Formula  Space group  System  experiment  Method  Remark  Result
C16H8F6O6S2  P-1, #2  under 0.5 GPa  -  r²SCAN+D3(BJ)  doubtful  electron band mass 2.47 mₑ
FeSi-type SnRh  -  -  -  WC  -  density of states within about 0.2 eV of the Fermi energy 0.288 states/eV per atom
C5H5NO3  Pnma  -  -  SevenNet-0+D3(BJ) (machine-learned potential)  -  lowest Γ-point phonon frequency excluding acoustic modes (imaginary reported as negative) -103.0 cm⁻¹
Ga4Mn  Im-3m, #229  [110]–[001] shear strain: +3%  -  v2-sregTM  not the ground state  magnetic moment per atom 0.16 μB per atom
NiRu5W2  Amm2, #38  -  -  HSE12  -  density of states within about 0.2 eV of the Fermi energy 0.310 states/eV per atom
ScCu2Al3  P6/mmm  on the lattice of YCu2Al3  -  PBEsol  -  density of states within about 0.2 eV of the Fermi energy 0.314 states/eV per atom
Hf2CaBaO6  Amm2, #38  -  -  SevenNet-l3i5 (machine-learned potential)  -  E_f -3.33 eV/atom
Nb3Pb2CaO9  P-3m1, #164  -  -  MACE-MPA-0 (machine-learned potential)  -  lowest Γ-point phonon frequency excluding acoustic modes (imaginary reported as negative) -117.5 cm⁻¹
Mn3Si2  R-3m, #166  -  -  PBEsol  -  magnetic moment per atom 0.59 μB per atom
Ge3Si3N8  R3  -1.5% uniaxial strain along [0001]  -  PET-MAD-S 1.6 (machine-learned potential)  -  strain energy 3.583 meV/atom; uniaxial stress σ (positive in tension) -7.240 GPa
Ni2AgSbTe4  I-42m, #121  -  -  SevenNet-l3i5 (machine-learned potential)  -  lowest Γ-point phonon frequency excluding acoustic modes (imaginary reported as negative) 27.51 cm⁻¹
gaspéite (NiCO3)  -  uniaxial strain ε = +1% along [1-100]  unstrained NiCO3 (calcite type, R-3c): a = 4.598, c = 14.723 Å (299 K, X-ray diffraction); unstrained NiCO3 (rhombohedral, R-3c): density = 4.389 g/cm³  r2SCAN  not the ground state  length of lattice vector a 4.630 angstrom; c-axis length 14.55 angstrom; ρ_calc 4.405 g cm⁻³; mean NN distance 1.444 angstrom; minimum first-shell distance around Ni 2.061 angstrom; longest Ni bond length in the first coordination shell 2.076 angstrom